Compound  System  Functional  Remark  Result
SiO2/Si3N4 interface  N vacancy with added Cl (charge +2; 1.9 Å into the amorphous SiO2 from the interface; nearest its centre are Cl at 0.0 Å, Si at 2.1 Å and Si at 2.2 Å) in a stack  PBEsol on HSE06 geometries  atoms' shifts narrowly missed their lab check; one small model of the interface; atoms move off their sites  initial-state Si 2p binding-energy shift caused by the defect (one atom 3.4 Å from the defect's centre) 1.33 eV; initial-state O 1s binding-energy shift caused by the defect (one atom 3.4 Å from the defect's centre) 0.99 eV; initial-state Si 2p binding-energy shift caused by the defect (one atom 3.5 Å from the defect's centre) 1.14 eV; initial-state Si 2p binding-energy shift caused by the defect (one atom 3.6 Å from the defect's centre) 1.46 eV
SiO2 on Si(001) under 1.5% biaxial tension  Si vacancy (charge 0; 7.6 Å into the Si from the interface; nearest its centre are Si at 2.0 Å, Si at 2.1 Å and Si at 2.1 Å) in a stack  PBEsol on HSE06 geometries  atoms' shifts narrowly missed their lab check; one small model of the interface  initial-state Si 2p binding-energy shift caused by the defect (one atom 2.0 Å from the defect's centre) 0.42 eV; initial-state Si 2p binding-energy shift caused by the defect (one atom 2.1 Å from the defect's centre, the lower in value of 2 sorts there) 0.25 eV; initial-state Si 2p binding-energy shift caused by the defect (one atom 2.1 Å from the defect's centre, the higher in value of 2 sorts there) 0.53 eV; initial-state Si 2p binding-energy shift caused by the defect (one atom 2.2 Å from the defect's centre) 0.43 eV; initial-state Si 2p binding-energy shift caused by the defect (one atom 3.5 Å from the defect's centre, the lower in value of 2 sorts there) 0.24 eV; initial-state Si 2p binding-energy shift caused by the defect (one atom 3.5 Å from the defect's centre, the higher in value of 2 sorts there) 0.30 eV
SiO2 on the basal planes of 4H-SiC  C vacancy (charge 0; 1.3 Å into the 4H-SiC from the interface at the Si face (0001) of 4H-SiC; nearest its centre are O at 1.1 Å, Si at 1.8 Å and Si at 1.9 Å) in a stack  PBEsol on HSE06 geometries  atoms' shifts narrowly missed their lab check; one small model of the interface; atoms move off their sites  initial-state Si 2p binding-energy shift caused by the defect (one atom 3.6 Å from the defect's centre) 0.07 eV
SiO2 film on a relaxed Si0.75Ge0.25(001) substrate  Ge dangling bond (backed by two Si and one Ge) (charge +1; 1.8 Å into the Si0.75Ge0.25 from the interface; nearest its centre are Ge at 0.0 Å, Si at 2.3 Å and Ge at 2.4 Å) in a stack  PBEsol on HSE06 geometries  atoms' shifts narrowly missed their lab check; one small model of the interface; the alloy is an ordered stand-in  initial-state Si 2p binding-energy shift caused by the defect (one atom 3.8 Å from the defect's centre) 0.39 eV; initial-state Si 2p binding-energy shift caused by the defect (mean over 2 atoms 3.9 Å from the defect's centre, the lower in value of 2 sorts there) 0.33 eV; initial-state Si 2p binding-energy shift caused by the defect (one atom 3.9 Å from the defect's centre, the higher in value of 2 sorts there) 0.42 eV; initial-state O 1s binding-energy shift caused by the defect (one atom 4.0 Å from the defect's centre) 0.23 eV